Calculations on Al$_3$Zn$_3$Mn$_2$ [Pmmm] with PBEsol+SOC yield an electronic density of states near the Fermi level (within about 0.2 eV) of 0.363 states/eV per atom, a maximum atom-resolved spin moment of 2.549 Bohr magnetons and a magnitude of the largest atomic orbital magnetic moment of 0.018 Bohr magnetons.
Calculations on ZrVS3Se [Pm] (+1.5% uniaxial strain along [010]) with LDA yield an electronic density of states near the Fermi level (within about 0.2 eV) of 0.608 states/eV per atom, a spin polarization near E$_F$ of 87.84 % and a maximum atom-resolved spin moment of 1.001 Bohr magnetons.
With HSE06, we obtain for NbSi$_3$C$_2$Ge$_2$ [P$\bar{4}$m2] (remark: doubtful) an electronic density of states near the Fermi level (within about 0.2 eV) of 0.285 states/eV per atom.
Calculations on Nb$_2$PdSe$_6$ [C2/m] (-1.5% biaxial strain in the (100) plane, other dimensions held) with r2SCAN yield an electronic density of states near the Fermi level (within about 0.2 eV) of 0.164 states/eV per atom.